Within rev-vdW-DF2, SnPtS4 (P3m1) (-2% biaxial strain in the (0001) plane) is found to have a mean electron mass of 0.53 electron masses.